DFT results

Within r2SCAN on HSE06 geometries, Ni on Ga's site in wurtzite GaN (P63mc) (charge -1, spin 1, about C1 symmetry) is found to have a net unpaired spin on all gallium atoms combined of 0.03 electrons, a net unpaired spin on all nitrogen atoms combined of 0.34 electrons and a net unpaired spin on all nickel atoms combined of 1.63 electrons.